DFT results

## polar orthorhombic (Pca21) Hf0.5Zr0.5O2 with La on 12.5% of the cation sites, Ti on 6.25% of the cation sites and compensating vacancies on 3.12% of the O sites, stress-free, one quasi-random Hf13Zr13La4Ti2O62 cell
DFT (LDA) results
remark: not checked against measurements; the polar phase is strongly distorted
VRH bulk modulus: 179 GPa
Hill average of the shear modulus, μ<sub>H</sub>: 79 GPa

## tetragonal zirconium(IV) silicate (space group I4<sub>1</sub>/amd), F-Y pair (F<sub>O</sub>–Y<sub>Zr</sub>), charge +1, spin 1/2, about C1 symmetry, nucleus: O with 1 Si at 1.67 Å, 1 Zr at 2.20 Å and 1 Y at 2.62 Å, with the most spin
hybrid DFT (HSE06) results
principal component of A(¹⁷O) with the smallest absolute value: 36.0 MHz
intermediate-magnitude principal value of the ¹⁷O hyperfine tensor: 36.9 MHz
¹⁷O principal hyperfine coupling constant (largest in magnitude): -233 MHz
core-polarisation term of the isotropic ¹⁷O HFCC: 75.7 MHz